First-principles data

LiNi2Si in Fm-3m (r2SCAN structure) was studied in HSE06 + Boltzmann transport with a constant mean free path (remark: the same calculation in r2SCAN missed its lab check), where its ordinary Hall effect (OHE) coefficient at 295 K (weak field, negative for electrons) equals 0.117 ×10⁻¹⁰ m³/C.

KNb4O5F in P4/mmm (r2SCAN structure) was studied in HSE06 + Boltzmann transport with a constant relaxation time (remark: the same calculation in r2SCAN missed its lab check on Hall coefficients for a constant mean free path; a component's sign depends on the scattering that is assumed; so anisotropic that a polycrystal's value can lie far from the mean), where its low-field ordinary Hall constant at 295 K for a field applied along the a direction (positive if hole-like) equals -9.89 ×10⁻¹⁰ m³/C, its low-field ordinary Hall coefficient R_H at 295 K for B ∥ c equals 5.36 ×10⁻¹⁰ m³/C and its 295 K ordinary Hall coeff. (low field, avg. over directions, − for electrons, + for holes) equals -4.81 ×10⁻¹⁰ m³/C.

La2B3Cl in P-6m2 (r2SCAN structure) was studied in HSE06 + Boltzmann transport with a constant relaxation time (remark: the same calculation in r2SCAN missed its lab check on Hall coefficients for a constant mean free path; the mean Hall coefficient's sign depends on the scattering that is assumed), where its low-field ordinary Hall constant at 295 K for a field applied along the a direction (positive if hole-like) equals 12.1 ×10⁻¹⁰ m³/C, its low-field ordinary Hall coefficient R_H at 295 K for B ∥ c equals 43.8 ×10⁻¹⁰ m³/C and its 295 K ordinary Hall coeff. (low field, avg. over directions, − for electrons, + for holes) equals 22.7 ×10⁻¹⁰ m³/C.

Sr3Al2Ge2 in Immm (r2SCAN structure, axes a < b < c) was studied in PBEsol + Boltzmann transport with a constant mean free path (remark: the same calculation in r2SCAN missed its lab check; so anisotropic that a polycrystal's value can lie far from the mean), where its low-field ordinary Hall constant at 295 K for a field applied along the a direction (positive if hole-like) equals -7.12 ×10⁻¹⁰ m³/C, its 295 K ordinary Hall coeff. (low field, B along b, − for electrons, + for holes) equals -5.60 ×10⁻¹⁰ m³/C, its low-field ordinary Hall coefficient R_H at 295 K for B ∥ c equals 3.67 ×10⁻¹⁰ m³/C and its 295 K ordinary Hall coeff. (low field, avg. over directions, − for electrons, + for holes) equals -3.02 ×10⁻¹⁰ m³/C.

Pd3In in Pm-3m (r2SCAN structure) was studied in HSE06 + Boltzmann transport with a constant mean free path (remark: the same calculation in r2SCAN missed its lab check; the mean Hall coefficient's sign depends on the scattering that is assumed), where its ordinary Hall effect (OHE) coefficient at 295 K (weak field, negative for electrons) equals 0.113 ×10⁻¹⁰ m³/C.

LaPdO3 in Pnma (r2SCAN structure, axes c < a < b) was studied in r²SCAN + Boltzmann transport with a constant mean free path (remark: this method missed its lab check; the mean Hall coefficient's sign depends on the scattering that is assumed; the bands' parts of the mean Hall coefficient nearly cancel, so unequal scattering could change even its sign; so anisotropic that a polycrystal's value can lie far from the mean), where its low-field ordinary Hall constant at 295 K for a field applied along the a direction (positive if hole-like) equals -2.19 ×10⁻¹⁰ m³/C, its 295 K ordinary Hall coeff. (low field, B along b, − for electrons, + for holes) equals 2.08 ×10⁻¹⁰ m³/C, its low-field ordinary Hall coefficient R_H at 295 K for B ∥ c equals -1.91 ×10⁻¹⁰ m³/C and its 295 K ordinary Hall coeff. (low field, avg. over directions, − for electrons, + for holes) equals -0.673 ×10⁻¹⁰ m³/C.

Within HSE06 + Boltzmann transport with a constant mean free path, TlCu4Se3 in P4/mmm (r2SCAN structure) (remark: the same calculation in r2SCAN missed its lab check; the mean Hall coefficient's sign depends on the scattering that is assumed; so anisotropic that a polycrystal's value can lie far from the mean) is found to have a low-field ordinary Hall constant at 295 K for a field applied along the a direction (positive if hole-like) of 3.47 ×10⁻¹⁰ m³/C, a low-field ordinary Hall coefficient R_H at 295 K for B ∥ c of 7.50 ×10⁻¹⁰ m³/C and a 295 K ordinary Hall coeff. (low field, avg. over directions, − for electrons, + for holes) of 4.81 ×10⁻¹⁰ m³/C.

MgNi3B2 in P6_422 (r2SCAN structure) was studied in HSE06 + Boltzmann transport with a constant mean free path (remark: the same calculation in r2SCAN missed its lab check; so anisotropic that a polycrystal's value can lie far from the mean), where its low-field ordinary Hall constant at 295 K for a field applied along the a direction (positive if hole-like) equals 23.9 ×10⁻¹⁰ m³/C, its low-field ordinary Hall coefficient R_H at 295 K for B ∥ c equals -8.76 ×10⁻¹⁰ m³/C and its 295 K ordinary Hall coeff. (low field, avg. over directions, − for electrons, + for holes) equals 13.0 ×10⁻¹⁰ m³/C.

ScGe2 in Cmcm (r2SCAN structure, axes c < a < b) was studied in PBEsol + Boltzmann transport with a constant mean free path (remark: the same calculation in r2SCAN missed its lab check; a component's sign depends on the scattering that is assumed; so anisotropic that a polycrystal's value can lie far from the mean), where its low-field ordinary Hall constant at 295 K for a field applied along the a direction (positive if hole-like) equals 1.38 ×10⁻¹⁰ m³/C, its 295 K ordinary Hall coeff. (low field, B along b, − for electrons, + for holes) equals 0.700 ×10⁻¹⁰ m³/C, its low-field ordinary Hall coefficient R_H at 295 K for B ∥ c equals 3.60 ×10⁻¹⁰ m³/C and its 295 K ordinary Hall coeff. (low field, avg. over directions, − for electrons, + for holes) equals 1.89 ×10⁻¹⁰ m³/C.

Within HSE06 + Boltzmann transport with a constant mean free path, Pd3Bi in Pmma (r2SCAN structure, axes c < b < a) (remark: the same calculation in r2SCAN missed its lab check; a component's sign depends on the scattering that is assumed) is found to have a low-field ordinary Hall constant at 295 K for a field applied along the a direction (positive if hole-like) of 0.792 ×10⁻¹⁰ m³/C, a 295 K ordinary Hall coeff. (low field, B along b, − for electrons, + for holes) of -2.88 ×10⁻¹⁰ m³/C, a low-field ordinary Hall coefficient R_H at 295 K for B ∥ c of 0.739 ×10⁻¹⁰ m³/C and a 295 K ordinary Hall coeff. (low field, avg. over directions, − for electrons, + for holes) of -0.449 ×10⁻¹⁰ m³/C.

Within LAK + Boltzmann transport with a constant relaxation time, rhombohedral trinickel disulfide (r2SCAN structure) (remark: the same calculation in r2SCAN missed its lab check on Hall coefficients for a constant mean free path) is found to have a low-field ordinary Hall constant at 295 K for a field applied along the a direction (positive if hole-like) of -0.754 ×10⁻¹⁰ m³/C, a low-field ordinary Hall coefficient R_H at 295 K for B ∥ c of -1.08 ×10⁻¹⁰ m³/C and a 295 K ordinary Hall coeff. (low field, avg. over directions, − for electrons, + for holes) of -0.862 ×10⁻¹⁰ m³/C.

ZrGa2 in Cmmm (r2SCAN structure, axes a < c < b) was studied in HSE06 + Boltzmann transport with a constant mean free path (remark: the same calculation in r2SCAN missed its lab check; a component's sign depends on the scattering that is assumed), where its low-field ordinary Hall constant at 295 K for a field applied along the a direction (positive if hole-like) equals 1.63 ×10⁻¹⁰ m³/C, its 295 K ordinary Hall coeff. (low field, B along b, − for electrons, + for holes) equals 7.11 ×10⁻¹⁰ m³/C, its low-field ordinary Hall coefficient R_H at 295 K for B ∥ c equals 3.66 ×10⁻¹⁰ m³/C and its 295 K ordinary Hall coeff. (low field, avg. over directions, − for electrons, + for holes) equals 4.13 ×10⁻¹⁰ m³/C.

NaCl-type scandium bismuthide (r2SCAN structure) was studied in LAK + Boltzmann transport with a constant mean free path (remark: the same calculation in r2SCAN missed its lab check; without dispersion, so weakly bound layers or chains may lie too far apart; the mean Hall coefficient's sign depends on the scattering that is assumed), where its ordinary Hall effect (OHE) coefficient at 295 K (weak field, negative for electrons) equals -5.81 ×10⁻¹⁰ m³/C.

LaGa6 in P4/nbm (r2SCAN structure) was studied in r²SCAN with spin–orbit coupling + Boltzmann transport with a constant relaxation time (remark: the same calculation in r2SCAN missed its lab check on Hall coefficients for a constant mean free path; so anisotropic that a polycrystal's value can lie far from the mean), where its low-field ordinary Hall constant at 295 K for a field applied along the a direction (positive if hole-like) equals -11.8 ×10⁻¹⁰ m³/C, its low-field ordinary Hall coefficient R_H at 295 K for B ∥ c equals -3.03 ×10⁻¹⁰ m³/C and its 295 K ordinary Hall coeff. (low field, avg. over directions, − for electrons, + for holes) equals -8.85 ×10⁻¹⁰ m³/C.

Y3WB7 in Cmcm (r2SCAN structure, axes a < c < b) was studied in r²SCAN with spin–orbit coupling + Boltzmann transport with a constant mean free path (remark: the same calculation in r2SCAN missed its lab check), where its low-field ordinary Hall constant at 295 K for a field applied along the a direction (positive if hole-like) equals -25.4 ×10⁻¹⁰ m³/C, its 295 K ordinary Hall coeff. (low field, B along b, − for electrons, + for holes) equals -59.9 ×10⁻¹⁰ m³/C, its low-field ordinary Hall coefficient R_H at 295 K for B ∥ c equals -6.83 ×10⁻¹⁰ m³/C and its 295 K ordinary Hall coeff. (low field, avg. over directions, − for electrons, + for holes) equals -30.7 ×10⁻¹⁰ m³/C.

monoclinic niobium ditelluride (r2SCAN structure, axes b < c < a) was studied in PBEsol + Boltzmann transport with a constant mean free path (remark: the same calculation in r2SCAN missed its lab check; without dispersion, so weakly bound layers or chains may lie too far apart; so anisotropic that a polycrystal's value can lie far from the mean), where its 295 K ordinary Hall coeff. (low field, avg. over directions, − for electrons, + for holes) equals 0.240 ×10⁻¹⁰ m³/C.

Within r²SCAN + Boltzmann transport with a constant mean free path, Ta3AlC2 in P63/mmc (r2SCAN structure) (remark: this method missed its lab check; the bands' parts of the mean Hall coefficient nearly cancel, so unequal scattering could change even its sign) is found to have a low-field ordinary Hall constant at 295 K for a field applied along the a direction (positive if hole-like) of 6.99 ×10⁻¹⁰ m³/C, a low-field ordinary Hall coefficient R_H at 295 K for B ∥ c of -59.2 ×10⁻¹⁰ m³/C and a 295 K ordinary Hall coeff. (low field, avg. over directions, − for electrons, + for holes) of -15.1 ×10⁻¹⁰ m³/C.

Within r²SCAN + Boltzmann transport with a constant relaxation time, YIrSi3 in I4mm (r2SCAN structure) (remark: this method missed its lab check on Hall coefficients for a constant mean free path) is found to have a low-field ordinary Hall constant at 295 K for a field applied along the a direction (positive if hole-like) of 0.817 ×10⁻¹⁰ m³/C, a low-field ordinary Hall coefficient R_H at 295 K for B ∥ c of 1.89 ×10⁻¹⁰ m³/C and a 295 K ordinary Hall coeff. (low field, avg. over directions, − for electrons, + for holes) of 1.18 ×10⁻¹⁰ m³/C.

Within PBEsol + Boltzmann transport with a constant relaxation time, Y3Rh2Si3 in Cmcm (r2SCAN structure, axes a < b < c) (remark: the same calculation in r2SCAN missed its lab check on Hall coefficients for a constant mean free path; the mean Hall coefficient's sign depends on the scattering that is assumed) is found to have a low-field ordinary Hall constant at 295 K for a field applied along the a direction (positive if hole-like) of 2.58 ×10⁻¹⁰ m³/C, a 295 K ordinary Hall coeff. (low field, B along b, − for electrons, + for holes) of 1.45 ×10⁻¹⁰ m³/C, a low-field ordinary Hall coefficient R_H at 295 K for B ∥ c of 4.70 ×10⁻¹⁰ m³/C and a 295 K ordinary Hall coeff. (low field, avg. over directions, − for electrons, + for holes) of 2.91 ×10⁻¹⁰ m³/C.

CaAuCd in Pnma (r2SCAN structure, axes b < a < c) was studied in HSE06 + Boltzmann transport with a constant mean free path (remark: the same calculation in r2SCAN missed its lab check; a component's sign depends on the scattering that is assumed), where its low-field ordinary Hall constant at 295 K for a field applied along the a direction (positive if hole-like) equals 2.35 ×10⁻¹⁰ m³/C, its 295 K ordinary Hall coeff. (low field, B along b, − for electrons, + for holes) equals -1.36 ×10⁻¹⁰ m³/C, its low-field ordinary Hall coefficient R_H at 295 K for B ∥ c equals 1.60 ×10⁻¹⁰ m³/C and its 295 K ordinary Hall coeff. (low field, avg. over directions, − for electrons, + for holes) equals 0.864 ×10⁻¹⁰ m³/C.

Li2PdAl in F-43m (r2SCAN structure) was studied in HSE06 + Boltzmann transport with a constant relaxation time (remark: the same calculation in r2SCAN missed its lab check on Hall coefficients for a constant mean free path; the mean Hall coefficient's sign depends on the scattering that is assumed), where its ordinary Hall effect (OHE) coefficient at 295 K (weak field, negative for electrons) equals 0.423 ×10⁻¹⁰ m³/C.

Within LAK + Boltzmann transport with a constant relaxation time, L12 Pt3Ag (r2SCAN structure) (remark: the same calculation in r2SCAN missed its lab check on Hall coefficients for a constant mean free path) is found to have an ordinary Hall effect (OHE) coefficient at 295 K (weak field, negative for electrons) of -2.08 ×10⁻¹⁰ m³/C.

alpha-LiBi (r2SCAN structure) was studied in r²SCAN + Boltzmann transport with a constant relaxation time (remark: this method missed its lab check on Hall coefficients for a constant mean free path; a component's sign depends on the scattering that is assumed; so anisotropic that a polycrystal's value can lie far from the mean), where its low-field ordinary Hall constant at 295 K for a field applied along the a direction (positive if hole-like) equals 0.688 ×10⁻¹⁰ m³/C, its low-field ordinary Hall coefficient R_H at 295 K for B ∥ c equals -0.258 ×10⁻¹⁰ m³/C and its 295 K ordinary Hall coeff. (low field, avg. over directions, − for electrons, + for holes) equals 0.373 ×10⁻¹⁰ m³/C.

B2 rhodium aluminide in Pm-3m (r2SCAN structure) was studied in LAK + Boltzmann transport with a constant relaxation time (remark: the same calculation in r2SCAN missed its lab check on Hall coefficients for a constant mean free path; the mean Hall coefficient's sign depends on the scattering that is assumed), where its ordinary Hall effect (OHE) coefficient at 295 K (weak field, negative for electrons) equals 1.23 ×10⁻¹⁰ m³/C.

Within LAK + Boltzmann transport with a constant relaxation time, LaIr2Si2 in I4/mmm (r2SCAN structure) (remark: the same calculation in r2SCAN missed its lab check on Hall coefficients for a constant mean free path; so anisotropic that a polycrystal's value can lie far from the mean) is found to have a low-field ordinary Hall constant at 295 K for a field applied along the a direction (positive if hole-like) of 4.71 ×10⁻¹⁰ m³/C, a low-field ordinary Hall coefficient R_H at 295 K for B ∥ c of 3.37 ×10⁻¹⁰ m³/C and a 295 K ordinary Hall coeff. (low field, avg. over directions, − for electrons, + for holes) of 4.26 ×10⁻¹⁰ m³/C.

Within r²SCAN + Boltzmann transport with a constant relaxation time, Ba2Mg3Si4 in C2/m (r2SCAN structure, axes b < a < c) (remark: this method missed its lab check on Hall coefficients for a constant mean free path; a component's sign depends on the scattering that is assumed) is found to have a 295 K ordinary Hall coeff. (low field, avg. over directions, − for electrons, + for holes) of 37.5 ×10⁻¹⁰ m³/C.

NaZn4Sb3 in P6_3/mmc (r2SCAN structure) was studied in PBEsol + Boltzmann transport with a constant relaxation time (remark: the same calculation in r2SCAN missed its lab check on Hall coefficients for a constant mean free path; its Fermi surface is small, so slight doping could change this greatly; it has a gap, or nearly one, in some functional, so may be no metal; the mean Hall coefficient's sign depends on the scattering that is assumed; may not be converged; so anisotropic that a polycrystal's value can lie far from the mean), where its low-field ordinary Hall constant at 295 K for a field applied along the a direction (positive if hole-like) equals 91.1 ×10⁻¹⁰ m³/C, its low-field ordinary Hall coefficient R_H at 295 K for B ∥ c equals -119 ×10⁻¹⁰ m³/C and its 295 K ordinary Hall coeff. (low field, avg. over directions, − for electrons, + for holes) equals 20.9 ×10⁻¹⁰ m³/C.

Ba2Mg17 in R-3m (r2SCAN structure) was studied in r²SCAN + Boltzmann transport with a constant relaxation time (remark: this method missed its lab check on Hall coefficients for a constant mean free path), where its low-field ordinary Hall constant at 295 K for a field applied along the a direction (positive if hole-like) equals 1.73 ×10⁻¹⁰ m³/C, its low-field ordinary Hall coefficient R_H at 295 K for B ∥ c equals 6.41 ×10⁻¹⁰ m³/C and its 295 K ordinary Hall coeff. (low field, avg. over directions, − for electrons, + for holes) equals 3.29 ×10⁻¹⁰ m³/C.

Within PBEsol + Boltzmann transport with electron-phonon scattering, merenskyite (palladium ditelluride) (remark: the same calculation in r2SCAN missed its lab check on Hall coefficients for a constant mean free path; without dispersion, so weakly bound layers or chains may lie too far apart) is found to have a low-field ordinary Hall constant at 295 K for a field applied along the a direction (positive if hole-like) of -2.25 ×10⁻¹⁰ m³/C, a low-field ordinary Hall coefficient R_H at 295 K for B ∥ c of -2.07 ×10⁻¹⁰ m³/C, a 295 K ordinary Hall coeff. (low field, avg. over directions, − for electrons, + for holes) of -2.19 ×10⁻¹⁰ m³/C and a μ_Hall (295 K, e-ph scattering only, from direction-averaged quantities) of 13 cm² V⁻¹ s⁻¹.

Within RPBE + Boltzmann transport with electron-phonon scattering, ordered Mg0.5Hg0.5 in Pm-3m (remark: the same calculation in r2SCAN missed its lab check on Hall coefficients for a constant mean free path; may not be converged; the functionals disagree on the Hall coefficient's sign; the phonons aren't converged) is found to have an ordinary Hall effect (OHE) coefficient at 295 K (weak field, negative for electrons) of -0.095 ×10⁻¹⁰ m³/C and a 295 K carrier Hall mobility (phonon scattering only) of 1.4 cm² V⁻¹ s⁻¹.

LaOsGe3 in I4mm (r2SCAN structure) was studied in r²SCAN with spin–orbit coupling + Boltzmann transport with a constant mean free path (remark: the same calculation in r2SCAN missed its lab check), where its low-field ordinary Hall constant at 295 K for a field applied along the a direction (positive if hole-like) equals 0.915 ×10⁻¹⁰ m³/C, its low-field ordinary Hall coefficient R_H at 295 K for B ∥ c equals 1.36 ×10⁻¹⁰ m³/C and its 295 K ordinary Hall coeff. (low field, avg. over directions, − for electrons, + for holes) equals 1.06 ×10⁻¹⁰ m³/C.

Sr3Ir4Sn4 in I-43m (r2SCAN structure) was studied in r²SCAN + Boltzmann transport with a constant relaxation time (remark: this method missed its lab check on Hall coefficients for a constant mean free path; the mean Hall coefficient's sign depends on the scattering that is assumed), where its ordinary Hall effect (OHE) coefficient at 295 K (weak field, negative for electrons) equals -15.4 ×10⁻¹⁰ m³/C.